Calculated properties

Hf5Pd3 (P63/mcm) / DFT-r2SCAN / calculated band gap: 0.00 eV
BaLaCuThS5 (Fmmm) / DFT-r2SCAN / theoretical density: 5.76 g/cm^3 / E_hull (compound itself excluded from the hull): 15 meV atom⁻¹ / E_coh: 5.49 eV atom⁻¹
NbO2Cl (P4/n), (110) surface / DFT-r2SCAN / ionization energy: 8.22 eV
Ni4GeSi (P-6m2) / DFT-r2SCAN / atomic volume: 11.1 Å3/atom
lithium iodide (Fm-3m, #225) / r²SCAN+rVV10 / magnetic moment: 0.00 μB/atom
PbZrO4 (P2/c, #13) / DFT-r2SCAN / incompressibility: 151 GPa
LiF (P63/mmc) / DFT-r2SCAN / calculated band gap: 10.16 eV [lab value: LiF (Fm-3m): band gap = 13.6 eV (direct, at zone centre)]
Li2MgZnSb2 (P-4m2) / r²SCAN+rVV10 / theoretical density: 4.26 g/cm^3 / E_hull (compound itself excluded from the hull): 23 meV atom⁻¹ / E_coh: 2.59 eV atom⁻¹
PtBr2F2 (Pmna, #53) / rev-vdW-DF2 / formation energy per atom: -0.83 eV atom⁻¹
wurtzite-stannite CZGS (Pmn21, #31), H in an interstitial position / the study of a defect (r²SCAN, against HSE06's band edges) / defect formation energy (DFE) with EF at the center of the band gap, under defect-favoring growth conditions: 1.93 eV
indium beta-alumina (InAl11O17) / DFT-r2SCAN / formation energy per atom: -3.15 eV atom⁻¹
Zr3O (P6222, #180) / revTPSS, with faces that a learned potential relaxed and DFT didn't / formation energy of a 5 nm nanoparticle from MLIP-relaxed slabs (no DFT relaxation): -1.161 eV atom⁻¹